{"formula": "cotunnite-type CaH2(010)", "case": "3.5 Å slab", "xc": "PBE", "electron affinity [eV]": 1.78}
{"formula": "Ge3Si(100)", "sg": "C2/m, No. 12", "case": "H-passivated thin film, t = 6.5 Å", "xc": "vdW-DF", "electron affinity [eV]": 3.60}
{"formula": "N2SiZn(11-20)", "sg": "R3m, No. 160", "case": "4.6 Å slab", "xc": "HSE06@PBE", "electron affinity [eV]": 4.28}
{"formula": "WZ AsIn(10-10)", "case": "14.9 Å slab", "xc": "r²SCAN+rVV10", "electron affinity [eV]": 4.41, "expt.": "AsIn (F-43m): electron affinity 4.9 eV (300 K)"}